DFT results

| Crystal | Space group | Theory | Electron band mass [m0] |
|---|---|---|---|
| HfSnGe2O8 | Cmmm | vdW-DF3-opt2 | 0.28 |